DFT results

When Sr4ZrN4 in P-1 is calculated with DFT (r2SCAN), the elastic stiffness constant C45 is 6.4 GPa, the elastic stiffness constant C46 is -3.6 GPa and the elastic stiffness constant C56 is 0.3 GPa.
When MgPd3Zn2 in P4/mmm, No. 123 is calculated with DFT (r2SCAN), the elastic stiffness constant C11 is 211 GPa, the elastic stiffness constant C12 is 83.7 GPa, the elastic stiffness constant C13 is 117 GPa, the elastic stiffness constant C33 is 167 GPa, the elastic stiffness constant C44 is 79.3 GPa and the elastic stiffness constant C66 is 54.8 GPa.
When Nd2US5 in Pnma, No. 62 is calculated with DFT (r2SCAN), the elastic stiffness constant C44 is 45.4 GPa, the elastic stiffness constant C55 is 40.1 GPa and the elastic stiffness constant C66 is 42.5 GPa.
When PdPt3Ga4 in R3, No. 146 is calculated with DFT (r2SCAN), the elastic stiffness constant C11 is 266 GPa, the elastic stiffness constant C12 is 133 GPa, the elastic stiffness constant C13 is 138 GPa, the elastic stiffness constant C33 is 253 GPa, the elastic stiffness constant C44 is 62.8 GPa and the elastic stiffness constant C14 is -0.6 GPa.
We ran DFT (r2SCAN) on La2Rh2Zn3 in C2/m and found that its elastic stiffness constant C11 is 136 GPa, its elastic stiffness constant C12 is 72.6 GPa, its elastic stiffness constant C13 is 68.2 GPa, its elastic stiffness constant C22 is 138 GPa, its elastic stiffness constant C23 is 83.4 GPa and its elastic stiffness constant C33 is 104 GPa.
We ran DFT (r2SCAN) on Y2RuPdC in P4/mmm and found that its elastic stiffness constant C11 is 215 GPa, its elastic stiffness constant C12 is 48.6 GPa, its elastic stiffness constant C13 is 56.8 GPa, its elastic stiffness constant C33 is 428 GPa, its elastic stiffness constant C44 is 29.6 GPa and its elastic stiffness constant C66 is 27.7 GPa.
When Zr2Au6Zn in C2/m, No. 12 is calculated with DFT (r2SCAN), the elastic stiffness constant C44 is 16.5 GPa, the elastic stiffness constant C55 is 60.8 GPa, the elastic stiffness constant C66 is 15.4 GPa, the elastic stiffness constant C15 is -4.4 GPa, the elastic stiffness constant C25 is 15.6 GPa and the elastic stiffness constant C35 is -0.1 GPa.
We ran DFT (r2SCAN) on Ti3NbSb in P-1, No. 2 and found that its elastic stiffness constant C45 is -1.3 GPa, its elastic stiffness constant C46 is 8.5 GPa and its elastic stiffness constant C56 is 7.7 GPa.
We ran r²SCAN+rVV10 on Ba(PF6)2 in P1, No. 1 and found that its elastic stiffness constant C45 is 0.3 GPa, its elastic stiffness constant C46 is 1.0 GPa and its elastic stiffness constant C56 is 0.9 GPa.
When FeCr2TiO6 in P1, No. 1 is calculated with r²SCAN+U, the elastic stiffness constant C11 is 342 GPa, the elastic stiffness constant C12 is 164 GPa, the elastic stiffness constant C13 is 155 GPa, the elastic stiffness constant C22 is 342 GPa, the elastic stiffness constant C23 is 149 GPa and the elastic stiffness constant C33 is 303 GPa.
We ran DFT (r2SCAN) on CrMnB3 in Cmcm and found that its elastic stiffness constant C44 is 236 GPa, its elastic stiffness constant C55 is 185 GPa and its elastic stiffness constant C66 is 177 GPa.
When Na2Mg2(C2O4)3·2H2O in P21/c, No. 14 is calculated with r²SCAN+rVV10, the elastic stiffness constant C11 is 121 GPa, the elastic stiffness constant C12 is 34.7 GPa, the elastic stiffness constant C13 is 15.7 GPa, the elastic stiffness constant C22 is 70.4 GPa, the elastic stiffness constant C23 is 23.4 GPa and the elastic stiffness constant C33 is 30.9 GPa.
We ran DFT (r2SCAN) on Ta4Nb5V in P4/mmm, No. 123 and found that its elastic stiffness constant C11 is 245 GPa, its elastic stiffness constant C12 is 140 GPa, its elastic stiffness constant C13 is 138 GPa, its elastic stiffness constant C33 is 253 GPa, its elastic stiffness constant C44 is 37.3 GPa and its elastic stiffness constant C66 is 42.7 GPa.
We ran DFT (r2SCAN) on Hf2Nb2Rh in I4/mmm and found that its elastic stiffness constant C11 is 234 GPa, its elastic stiffness constant C12 is 126 GPa, its elastic stiffness constant C13 is 123 GPa, its elastic stiffness constant C33 is 255 GPa, its elastic stiffness constant C44 is 58.9 GPa and its elastic stiffness constant C66 is 52.0 GPa.
When C15H24CrN3 in R3, No. 146 is calculated with r²SCAN+rVV10, the elastic stiffness constant C11 is 19.4 GPa, the elastic stiffness constant C12 is 7.3 GPa, the elastic stiffness constant C13 is 6.9 GPa, the elastic stiffness constant C33 is 26.0 GPa, the elastic stiffness constant C44 is 6.4 GPa and the elastic stiffness constant C14 is 3.1 GPa.
When Ag2In2SnS6 in C2/m, No. 12 is calculated with DFT (r2SCAN), the elastic stiffness constant C11 is 107 GPa, the elastic stiffness constant C12 is 37.2 GPa, the elastic stiffness constant C13 is 34.3 GPa, the elastic stiffness constant C22 is 118 GPa, the elastic stiffness constant C23 is 25.9 GPa and the elastic stiffness constant C33 is 80.4 GPa.
When Ti5AuGa4 in P4/mmm, No. 123 is calculated with DFT (r2SCAN), the elastic stiffness constant C11 is 215 GPa, the elastic stiffness constant C12 is 72.2 GPa, the elastic stiffness constant C13 is 98.7 GPa, the elastic stiffness constant C33 is 199 GPa, the elastic stiffness constant C44 is 110 GPa and the elastic stiffness constant C66 is 54.7 GPa.
When Y3ScO6 in Cmc21, No. 36 is calculated with DFT (r2SCAN), the elastic stiffness constant C44 is 55.3 GPa, the elastic stiffness constant C55 is 57.1 GPa and the elastic stiffness constant C66 is 32.6 GPa.
When Sc6GaS5 in C2/m, No. 12 is calculated with DFT (r2SCAN), the elastic stiffness constant C46 is 21.6 GPa.
When LuYO2(O2) in Cm, No. 8 is calculated with DFT (r2SCAN), the elastic stiffness constant C44 is 88.2 GPa, the elastic stiffness constant C55 is 99.2 GPa, the elastic stiffness constant C66 is 74.9 GPa, the elastic stiffness constant C15 is -48.1 GPa, the elastic stiffness constant C25 is 17.2 GPa and the elastic stiffness constant C35 is 8.5 GPa.
When BaYFe2O5 in Pmma is calculated with r²SCAN+U, the elastic stiffness constant C44 is 45.3 GPa, the elastic stiffness constant C55 is 43.0 GPa and the elastic stiffness constant C66 is 117 GPa.
We ran DFT (r2SCAN) on BaGeO3 in P-1, No. 2 and found that its elastic stiffness constant C24 is 1.8 GPa, its elastic stiffness constant C25 is -0.3 GPa, its elastic stiffness constant C26 is -11.6 GPa, its elastic stiffness constant C34 is 11.1 GPa, its elastic stiffness constant C35 is 10.7 GPa and its elastic stiffness constant C36 is -2.9 GPa.
We ran DFT (r2SCAN) on NdP5 in P21/m and found that its elastic stiffness constant C46 is -7.6 GPa.
We ran r²SCAN+rVV10 on Ag3AlTe4 in I-42m and found that its elastic stiffness constant C11 is 51.6 GPa, its elastic stiffness constant C12 is 49.1 GPa, its elastic stiffness constant C13 is 46.7 GPa, its elastic stiffness constant C33 is 60.3 GPa, its elastic stiffness constant C44 is 9.7 GPa and its elastic stiffness constant C66 is 10.8 GPa.
When Ti5Ni4In in P4/m is calculated with DFT (r2SCAN), the elastic stiffness constant C11 is 214 GPa, the elastic stiffness constant C12 is 145 GPa, the elastic stiffness constant C13 is 114 GPa, the elastic stiffness constant C33 is 219 GPa, the elastic stiffness constant C44 is 56.5 GPa and the elastic stiffness constant C66 is 56.8 GPa.
When V2Te2O9 in P21/c, No. 14 is calculated with DFT (r2SCAN), the elastic stiffness constant C11 is 97.9 GPa, the elastic stiffness constant C12 is 12.7 GPa, the elastic stiffness constant C13 is 13.9 GPa, the elastic stiffness constant C22 is 55.0 GPa, the elastic stiffness constant C23 is 23.3 GPa and the elastic stiffness constant C33 is 59.6 GPa.
When Y3RhSn3 in C2/m, No. 12 is calculated with DFT (r2SCAN), the elastic stiffness constant C11 is 149 GPa, the elastic stiffness constant C12 is 52.0 GPa, the elastic stiffness constant C13 is 41.8 GPa, the elastic stiffness constant C22 is 129 GPa, the elastic stiffness constant C23 is 72.6 GPa and the elastic stiffness constant C33 is 132 GPa.
When TiGeSe4 in Cmc21, No. 36 is calculated with r²SCAN+rVV10, the elastic stiffness constant C44 is 17.6 GPa, the elastic stiffness constant C55 is 29.1 GPa and the elastic stiffness constant C66 is 15.6 GPa.
We ran DFT (r2SCAN) on BaRuGe2 in P21/m, No. 11 (remark: elastically unstable) and found that its elastic stiffness constant C44 is -16.4 GPa, its elastic stiffness constant C55 is 43.0 GPa, its elastic stiffness constant C66 is 45.7 GPa, its elastic stiffness constant C15 is -8.7 GPa, its elastic stiffness constant C25 is 5.8 GPa and its elastic stiffness constant C35 is -11.9 GPa.
When K2Zn(NH2)4 in P-1 is calculated with DFT (r2SCAN), the elastic stiffness constant C45 is -4.3 GPa, the elastic stiffness constant C46 is -1.5 GPa and the elastic stiffness constant C56 is 0.5 GPa.
When Mg7Ag2Zn2 in Imm2, No. 44 is calculated with DFT (r2SCAN), the elastic stiffness constant C11 is 75.9 GPa, the elastic stiffness constant C12 is 40.2 GPa, the elastic stiffness constant C13 is 27.1 GPa, the elastic stiffness constant C22 is 71.3 GPa, the elastic stiffness constant C23 is 48.9 GPa and the elastic stiffness constant C33 is 89.9 GPa.
We ran DFT (r2SCAN) on Ta2CoSi2 in C2/m, No. 12 and found that its elastic stiffness constant C11 is 380 GPa, its elastic stiffness constant C12 is 180 GPa, its elastic stiffness constant C13 is 129 GPa, its elastic stiffness constant C22 is 336 GPa, its elastic stiffness constant C23 is 158 GPa and its elastic stiffness constant C33 is 424 GPa.